DFT results

| Formula | Symmetry | System | Functional | Near-Fermi-level density of states (DOS, window half-width ≈ 0.2 eV) [states/eV per atom] |
|---|---|---|---|---|
| TaSe2 | - | nanosheet, -1% in-plane biaxial strain | PBE+SOC | 0.727 |
| tetragonal NbAg | No. 123 | constrained to the NbRu lattice | rSCAN | 0.914 |
| hexagonal CdGeAs4P2 | No. 187 | pressure: 6 GPa | GGA-PBEsol | 0.296 |
| cubic KLaHfNbO6 | No. 216 | pressure: 2.5 GPa | r²SCAN | 0.249 |